Computed values

Task: estimate the ωB97M-V//ωB97X-D3(BJ) result for F⁺ fragment ion production via e⁻ + CH2FCN → CH2CN + F⁺ + 2e⁻ in the gas phase (parent molecule: fluoroacetonitrile).
Answer: thermochemical threshold energy at 0 K 21.64 eV

Q: What does ωB97X-D3(BJ) give for the transition state of the gas-phase ligand exchange MoH2Cp2 + SiH2Cl2 → MoHCp2Cl + SiH3Cl (singlet path)?
A: The Si-H distance (forming bond) is 1.49 Å and the Si-H Mayer bond order (forming bond) is 0.75.

Task: estimate the HSE06 result for Fe on Hf's site in HfZrO4 in Pc (polar orthorhombic phase, Hf and Zr in alternate (001) planes, charge +2, spin 2, about C1 symmetry, nucleus: Zr with 7 O at 2.01 to 2.35 Å, 3.28 Å from the atom with the most spin) (remark: a lower, rearranged state exists; the ground state is unsure).
Answer: net spin on the atom (in its Voronoi cell) 0.005 electrons, net s spin on the atom (in its PAW sphere) 0.002 electrons, net p spin on the atom (in its PAW sphere) 0.001 electrons and net d spin on the atom (in its PAW sphere) 0.002 electrons

Q: What does HSE06-D3(BJ)//r2SCAN+rVV10 with a CCSD(T) cluster correction give for the reaction H2Se(g) → SeH* + H* (dissociative adsorption) at two bonded surface atoms (bare Si and bare Si) on H/Si(110) surface, H-covered everywhere but the reaction site (1.25 nm² cell) (remark: not checked against measurements)?
A: The adsorption energy before reaction (negative if bound) is -0.81 eV and the reaction energy (from the separated reactants to the product) is -2.92 eV.

Task: estimate the RPBE on rescaled rev-vdW-DF2 geometries result for Ga in place of one Al atom in the top plane of the Al-terminated γ-TiAl(110) surface (indices of the four-atom cell) (remark: the same calculation in rev-vdW-DF2 missed its lab check on pure metals).
Answer: substitution energy (Ga taken from gaseous GaH3 minus 3/2 H2, Al returned to solid Al) -1.44 eV and segregation energy (from the like site 5.5 Å deep, negative if this site is favored) -0.19 eV

Q: What does ωB97M-V/SMD//B3LYP-D4 with 12 explicit outer waters give for the aqueous equilibrium [Sr(H2O)9]²⁺ + HPO4²⁻ ⇌ [Sr(HPO4)(H2O)7] + 2 H2O (ligand, in any protonation state: phosphate) (remark: this method missed its lab check; the method's mean absolute error on like measurements is 1.8 log units)?
A: The log10 of the binding constant at 25 °C is -1.2 and the standard Gibbs energy of reaction at 25 °C is 6.7 kJ/mol.

Task: estimate the r2SCAN+rVV10 result for Mo adatom on free-standing graphene with a hexavacancy (one six-membered ring missing) whose 6 rim atoms are replaced by N (where it lands) (remark: this method missed its lab check).
Answer: distance from the sheet's mid-plane 0.00 Å

Q: What does r2SCAN give for an O vacancy holding one H (charge 0; as H on metal; the missing O was bonded to 2 In and 1 Ga; nearest metals Ga at 1.8 Å, In at 2.2 Å, In at 2.3 Å, Ga at 3.0 Å and Ga at 3.4 Å) in amorphous In-Ga-O with In:Ga = 1:2 (remark: not checked against measurements; a learned potential made the glass; this form is never the stable one in HSE06)?
A: The standard deviation of the whole ESR pattern from In, Ga and H hyperfine splittings is 779.9 mT, the standard deviation of the whole ESR pattern from In, Ga and H hyperfine splittings (without the nucleus that adds most) is 15.4 mT and the participation ratio of the spin (as a share of a cell of about 180 atoms) is 0.020.

Q: What does r2SCAN with semicore states give for an O atom (bonded to 3 In at 2.06 to 2.11 Å) in amorphous In-Zn-O with In:Zn = 2:1 (defect-free, quenched sample 1) (remark: such values missed their lab check; a learned potential made the glass; the sign means little, as η is near 1)?
A: The quadrupole coupling C_Q of ¹⁷O is -4.21 MHz.

Q: What does RPBE on r2SCAN geometries give for Zn_{Ta} in TaSi2 (tantalum disilicide) in P6_222 (remark: not checked against measurements)?
A: The solution energy (against bulk Zn and bulk Ta) is 3.51 eV.

Task: estimate the ωB97M-V//ωB97X-D3(BJ) result for the gas-phase dissociation CH2=NH⁺ → CH2 + NH⁺ (parent molecule: methanimine) (remark: not checked against measurements; a ground state's spin is unsure).
Answer: dissociation energy at 0 K 10.37 eV

Q: What does optB88-vdW//rev-vdW-DF2 give for TiCp adsorbed on Si-terminated C49-TiSi2(021) (axes a < c < b) (remark: the same calculation in rev-vdW-DF2 missed its lab check)?
A: The formation energy (against Ti(s), CH4(g) and H2(g)) is 2.84 eV.

Q: What does harmonic transition-state theory on rev-vdW-DF2 give for SiHF2(ads) → SiF2(ads) + H(ads) on the Mo(110) surface (remark: this method missed its lab check on barriers)?
A: The log10 of the forward rate constant in s⁻¹ (200 °C) is 12.9, the log10 of the forward rate constant in s⁻¹ (300 °C) is 13.0, the log10 of the forward rate constant in s⁻¹ (400 °C) is 13.0 and the log10 of the backward rate constant in s⁻¹ (300 °C, per site at unit coverages) is 11.5.

Task: estimate the PBE0-D3(BJ)//ωB97X-D3(BJ) result for Cl atom loss from gaseous WFCl3 to form WFCl2 (remark: not checked against measurements).
Answer: bond dissociation energy at 0 K 3.80 eV

Task: estimate the rev-vdW-DF2 result for the surface reaction TaI5(ads) + AlI2(ads) → TaI4(ads) + AlI3(ads) on Al-terminated Al3Ta(110) (remark: this method puts whole depositions too far uphill).
Answer: reaction energy (each species adsorbed separately) -1.62 eV

Q: What does ωB97M-V//ωB97X-D3(BJ) give for the gas-phase dissociation BH3(OMe2)⁺ → BH3⁺ + Me2O (remark: not checked against measurements)?
A: The dissociation energy at 0 K is 3.74 eV.

Q: What does PBEsol on rescaled r2SCAN geometries give for the H-N pair (interstitial H and interstitial N) in CuAl2 in I4/mcm (θ phase structure, 96-site supercell, 1.03 Å apart, sharing 2 host neighbours, H beside 3 Al, N beside 3 Al) (remark: not checked against measurements)?
A: The binding energy (positive if they attract) is -1.050 eV.

Q: What does r2SCAN-D4//ωB97X-D3(BJ) give for the gas-phase ligand exchange Cu(Me-amd) + SiH2Cl2 → CuCl + SiH2ClN(C(CH3)(NCH3))(CH3) (Me-amd: N,N'-dimethylacetamidinate) (remark: not checked against measurements)?
A: The reaction enthalpy at 298 K is -51.7 kJ/mol.

Task: estimate the HSE06 ΔSCF on r2SCAN+rVV10 geometries result for an N atom (in C4H12NSi; bonded to H, C and Si; accepting an H bond from O) of the adsorbed product of the step O-H* + SiH2(NHtBu)2 → O-SiH2(NHtBu)* + tBuNH2 on a-SiO2 functionalized with OH at 4.1 groups/nm² (coverage 0.69 per nm²) (remark: its lab check passed, but had no case like this; one small patch, and a learned potential made the glass; the surface is metastable, as it has a lower form; the product may have lower forms).
Answer: core-level N 1s binding energy (from the vacuum level of the adsorbate-free surface, calibrated to one measured line) 404.29 eV

Task: estimate the HSE06-D3(BJ)//r2SCAN+rVV10 result for the etch reaction CaO(s) + 2 Hacac(g) → Ca(acac)2(g) + H2O(g) of bulk CaO in Fm-3m (remark: only r2SCAN+rVV10 has a lab check's verdict).
Answer: overall reaction energy per atom removed 0.40 eV

Q: What does RPBE//rev-vdW-DF2 give for RhCl(PF3) adsorbed on CN-precovered Rh(111) with 2.0 CN per nm² (1.01 nm² cell) (remark: the same calculation in rev-vdW-DF2 missed its lab check on clean surfaces)?
A: The formation energy (against Rh(s), HCl(g), HF(g), PH3(g) and H2(g)) is -2.33 eV and the change in adsorption energy from the clean surface (positive if weaker) is -0.49 eV.

Task: estimate the ωB97X-D3(BJ) result for gaseous Si(NCO)3⁻ (singlet, anion of: tris(isocyanato)silicon).
Answer: Hirshfeld charge on the Si atom 0.17 e and Hirshfeld charge on each isocyanato ligand -0.39 e

Q: What does r2SCAN give for H at an interstitial site in a-InGaZnO4 (charge -1, as a hydroxyl whose O is bonded to Zn at 2.07 Å, In at 2.30 Å, with the next O 1.97 Å from H) (remark: a learned potential made the glass; this method's wavenumbers just missed their lab check)?
A: The harmonic O-H stretch wavenumber is 3587 cm-1, the O-H bond length is 0.971 Å and the Bader charge of H is 0.55 e.

Task: estimate the transition-state theory on optB88-vdW//r2SCAN+rVV10 result for the reaction Ru(tmm)(CO)3 → C7H5O3Ru* + H* (by C-H scission; Ru(tmm)(CO)3 = tricarbonyl(trimethylenemethane)ruthenium) at a full inhibitor layer of HCOOH (bound by HCOOH → CHO2* + ½ H2; 7.6 per nm²), less one molecule per cell, on clean (0001) surface of ruthenium (1.57 nm² cell, gas at 10 Pa) (remark: not checked against measurements; an unconfirmed saddle; assumes that the H is carried off; the inhibitors move aside, over an unknown barrier; with estimated vibrations).
Answer: log10 of the net rate per site in s⁻¹, ignoring competing reactions (150 °C) -13.9, log10 of the net rate per site in s⁻¹, ignoring competing reactions (250 °C) -11.5 and log10 of the net rate per site in s⁻¹, ignoring competing reactions (350 °C) -9.8

Q: What does PBEsol + defect scattering theory give for Re on Cu's site in Cu in Fm-3m?
A: The residual resistivity in the dilute limit is 16.5 μΩ cm per at.%.

Q: What does PBEsol give for L12 Mg3In (r2SCAN structure)?
A: The ballistic conductance per area (across the (001) plane) is 0.816 ×10¹⁵ S/m², the ballistic conductance per area (across the (110) plane) is 0.837 ×10¹⁵ S/m² and the ballistic conductance per area (across the (111) plane) is 0.829 ×10¹⁵ S/m².

Q: What does ωB97M-V/C-PCM//B3LYP-D4 give for the aqueous cleavage of the Si-N bond of SiH-NH at a corner of the cage Si4(NH)6, whose other corners bear H (a cluster model of silicon nitride) by acid hydrolysis with H3O⁺ (3 further explicit waters, etchant at 1 mol/L, associative path) (remark: this method missed its lab check; a structure keeps a stray imaginary mode)?
A: The Gibbs energy of the second intermediate relative to the separated reactants (adduct, 25 °C) is -33.4 kJ/mol.

Q: What does r2SCAN-D4//ωB97X-D3(BJ) give for the gas-phase dissociative electron attachment e⁻ + Ti(NH2)2(NMe2)2 → Ti(NH2)2(NMe2)⁻ + NMe2 (remark: not checked against measurements; a ground state's spin is unsure)?
A: The thermochemical threshold energy at 0 K is 3.31 eV.

Q: What does r2SCAN+rVV10 give for the reaction OH* + Hacac → acac* + H2O (Hacac = acetylacetone (enol)) on model native oxide of Mo: a-MoO3, 4.1 OH nm⁻² (1.46 nm² cell) (remark: not checked against measurements; one patch of a glass that a learned potential made)?
A: The reaction energy (from the separated reactants to the adsorbed products) is -0.57 eV, the reaction energy (from the separated reactants to the separated products) is 0.78 eV, the reaction energy (from the separated reactants to the separated products, with the surface annealed) is -0.15 eV and the desorption energy of the gaseous product is 1.36 eV.

Q: What does PBEsol give for the band of the Hf-O stretch of OH bonded to Hf (mixed with the torsion of OH bonded to Hf; one mode per cell) at the reacting site before the step OH* + EtSH → SEt* + H2O on hydroxylated m-HfO2(-111) with 2.3 terminal and 2.3 bridging OH groups per nm² (1.3 nm² cell)?
A: The mean length of the stretching bonds is 2.049 Å.

Task: estimate the scalar-relativistic r2SCAN result for a single gas-phase pair of neutral Be and Cl atoms (lowest electronic state found).
Answer: highest occupied orbital energy (0.7 Å apart) -2.85 eV, highest occupied orbital energy (0.8 Å apart) -3.73 eV, highest occupied orbital energy (0.9 Å apart) -4.33 eV, highest occupied orbital energy (1 Å apart) -4.47 eV, highest occupied orbital energy (1.1 Å apart) -4.52 eV and highest occupied orbital energy (1.2 Å apart) -4.59 eV

Task: estimate the DLPNO-CCSD(T)/CBS//B3LYP-D4 plus ωB97M-V/SMD solvation with no outer waters result for the complex formation step Cu(NO3)(H2O)3 + NO3⁻ ⇄ Cu(NO3)2(H2O)2⁻ + H2O in aqueous medium (ligand, in any protonation state: nitrate) (remark: the same calculation in ωB97M-V/SMD missed its lab check; the method's mean absolute error on like measurements is 9.5 log units).
Answer: log10 of the binding constant at 25 °C 0.1